Simulation summary

zinc-blende Ge0.5Si0.5 (F-43m)
functional: PBEsol, with HSE06's band energies
relative contribution of acoustic phonons to the resistivity for conduction electrons, to the nearest 5 per cent: 55 %
electron momentum scattering time: 140 fs
best-axis electron mobility from a full-matrix-element calculation: 870 cm2/V·s
magnitude of the Seebeck coefficient at an electron concentration of 10¹⁸ cm⁻³ in that model: 440 μV/K
electron density-of-states effective mass (HSE06): 1.14 m_e
acoustic-phonon share of the inverse hole mobility 1/μ_h (nearest 5%): 50 %

SiBCP (P3m1), carriers: electrons
functional: PBEsol, with HSE06's band energies
relative contribution of acoustic phonons to the resistivity for conduction electrons, to the nearest 5 per cent: 35 %
electron density-of-states effective mass (HSE06): 0.58 m_e

CuBS2 (I-42d), carriers: electrons
functional: PBEsol, with HSE06's band energies
relative contribution of acoustic phonons to the resistivity for conduction electrons, to the nearest 5 per cent: 25 %
electron density-of-states effective mass (HSE06): 0.41 m_e